aqueous [NbO(C2H4NO2)(OH)2(H2O)], octahedral, singlet, ligand bound by 1 amine N and 1 carboxyl O; ligand, in any protonation state: glycinate by ωB97M-V/SMD//B3LYP-D4 with 12 explicit outer waters → total intrinsic atomic orbital charge on the outer waters 0.01 e
molybdenum (Mo) in #229, step along the [0-11] direction, of the type produced by an offcut toward (100), on the (211)-oriented surface, unreconstructed monatomic step, vicinal (411) surface, terrace width 4.5 Å, Mo atom with coordination number 13 (cutoff 3.25 Å) by PBEsol → outward displacement from the bulk site (normal to the vicinal surface) 0.06 Å, mean change in its bond lengths from the bulk -0.3 %, centre of its occupied d states (relative to the Fermi level) -2.83 eV
low-density amorphous SiO2, one Ar atom, lowest-energy interstitial site of one cell, centre 3.37 Å from the nearest pristine host atom, shortest contact with the host Ar···O 3.38 Å, static configuration by r2SCAN+rVV10 (remark: the glass is a bond-switching model) → Bader charge of Ar 0.00 e, largest displacement of an atom of the glass 0.02 Å, strain energy of the glass 0.00 eV
the aqueous cleavage of the Si-N bond of Si(NH2)2(OH)-NH2 (a cluster model of silicon nitride) by acid hydrolysis with H3O⁺, 3 further explicit waters, etchant at 1 mol/L, associative path by r2SCAN-D4/SMD//B3LYP-D4 (remark: this method missed its lab check; the change with temperature is unreliable; ωB97M-V's Si-N barriers are far below those from measured etch rates) → log10 of the Eyring rate per bond in s⁻¹ (80 °C, 1 mol/L of etchant) 8.0, log10 of the Eyring rate per bond in s⁻¹ (160 °C, 1 mol/L of etchant) 9.1
SrTiO3 with the perovskite structure, (110) film clamped to the lattice of SrRuO3, space group Cc, pseudocubic axes a ≤ b, single domain at 0 K and fixed strain by PBEsol (remark: the same calculation in r2SCAN+rVV10 missed its lab check; functionals disagree on how polar it is; seems to include a switch that may be irreversible; the cell is polar, so this may be a frozen ferroelectric's response; omits the quantum motion that keeps real SrTiO3 non-polar) → permittivity between fields of ±1 MV/cm (normal to the film) 304, polarization induced by 1 MV/cm (normal to the film, in the stiffer sense) 9.99 μC/cm², energy density stored at 1 MV/cm (normal to the film, in the stiffer sense) 4.26 J/cm³
freestanding (001)-oriented HfO2 thin film 6 cation layers thick, cut from the ferroelectric orthorhombic Pca2_1 phase, [001] polar axis, two-sided HF adsorption, 1 per side per 26 Å² cell, sides defined by the as-cut polarization by one-shot HSE06 on r2SCAN+rVV10 orbitals and geometries (remark: not checked against measurements; the film left that phase as it relaxed, and what it became depends on the search) → excess energy per surface area (mean of both faces, relative to the crystal and free HF at 0 K) 0.199 J/m², energy relative to the bulk monoclinic (P21/c) phase and free HF at 0 K 126.2 meV per cation
(112) surface of anatase (I41/amd) TiO2, with water at a chemical potential of -1.5 eV from a free molecule's energy at 0 K, lowest termination found by r2SCAN+rVV10 (remark: not checked against measurements) → surface energy 1.18 J/m², water coverage 0 H2O per nm²
H-covered Si(001)-2×1, strained by −3.0% in its plane, reaction SiH4(g) + H* → SiH3* + H2(g) (exchange with a surface group; the molecule's Si atom gives one of its own H atoms to the leaving group, and takes the surface's) at a surface Si atom, 2.22 nm² cell by r2SCAN+rVV10 → Si-Si distance at the transition state (a bond that the reaction forms) 3.75 Å, Si-H distance at the transition state (a bond that the reaction forms) 2.87 Å, H-H distance at the transition state (a bond that the reaction forms) 1.14 Å, Si-H distance at the transition state (a bond that the reaction breaks, shortest of 3) 1.49 Å, Si-H distance at the transition state (a bond that the reaction breaks, longest of 3) 1.65 Å, lower bound on the transition state's imaginary frequency 1049 cm-1
indium monophosphide (InP), Y_In center by r2SCAN+rVV10 → distance from the Y atom to its nearest neighbour, P (charge 0) 2.67 Å, displacement of the Y atom from the lattice site (charge 0) 0.15 Å
aqueous Ga-Sb scission with H3PO4 as the etching species (Ga(OH)2(H2O)-SbH2 cluster for GaSb), plus 3 explicit H2O, etchant conc. 1 M, route beginning with attachment of the incoming group to the metal by ωB97M-V/C-PCM//B3LYP-D4 (remark: this method missed its lab check; the change with temperature is unreliable; the metal has fewer neighbors than in many solids, so may react far more easily than its film; the metal may hold too few waters; ωB97M-V's barriers on metals are below measured ones) → log10 of the Eyring rate per bond in s⁻¹ (80 °C, 1 mol/L of etchant) -2.0, log10 of the Eyring rate per bond in s⁻¹ (160 °C, 1 mol/L of etchant) 0.7
Gd-substituted wurtzite AlN (16.7% cation-site substitution), (0001) film, biaxial strain ε = -3%, one quasi-random cation arrangement in an Al40Gd8N48 cell by r2SCAN (remark: not checked against measurements) → longitudinal sound speed along c at open circuit 8.83 km/s
gas-phase dissociative electron attachment e⁻ + SiMe3(NHSiMe3) → SiMe3 + NHSiMe3⁻ by r2SCAN-D4//ωB97X-D3(BJ) (remark: not checked against measurements) → thermochemical threshold energy at 0 K 2.98 eV